PBEsol on r²SCAN geometries gives substitutional Re on the Cu site in amorphous Cu₅₀Zr₅₀ (mean over sites) (remark: not checked against measurements; a learned potential made the glass; some hops end in hardly any well; only 1 site gave a value; sites were chosen for an easy hop of the host's atom) an E_m into a neighbouring V_Cu of 0.62 eV.